Computed values

(010)-oriented Ni4Pt3Fe surface in No. 71, 5.6-Å-thick slab; r2SCAN+rVV10 (remark: doubtful); electron spin polarization in an energy window around E_F: -76.26 %
(100)-oriented NiPdPtCo surface in No. 119, 5.6-Å-thick slab; DFT (PBEsol) (remark: doubtful); electron spin polarization in an energy window around E_F: -73.32 %
RuTiSrBaO6 in No. 216; r2SCAN meta-GGA; electron spin polarization in an energy window around E_F: -97.51 %; polycrystalline shear modulus in the Voigt-Reuss-Hill approximation: 104.9 GPa; Young's modulus (Voigt–Reuss–Hill average): 265.2 GPa; maximum local spin moment: 1.249 μ_B; ν (Hill average): 0.265; v_L (polycrystal): 7.217 km/s
RuK2Br6 in No. 225, Ru(Br)^{×} defect, supercell of 36 atoms; DFT (PBEsol) (remark: doubtful: the cell, or its vacuum, may be too small for this result); electron spin polarization in an energy window around E_F: -45.62 %; total magnetization of the cell: 4.109 μ_B
TiMg7H16 in No. 225; DFT (PBEsol) (remark: doubtful); electron spin polarization in an energy window around E_F: 16.94 %
CsFeF3 in Pm-3m, neutral Cs vacancy, 35-atom cell; r2SCAN meta-GGA; electron spin polarization in an energy window around E_F: -100 %; total magnetization of the cell: 29 μ_B; maximum local spin moment: 3.930 μ_B
CuNiWTi in No. 99, Zr(Ti) defect, 25% Zr-doped; WC; electron spin polarization in an energy window around E_F: 0.95 %
Co3CsO6 in No. 12, V(Co)^{×} defect (site 2 of 2), supercell of 30 atoms; DFT-LDA (remark: doubtful: the smearing may have much effect on the result); electron spin polarization in an energy window around E_F: -23.26 %; total magnetization of the cell: 4.898 μ_B; maximum local spin moment: 0.468 μ_B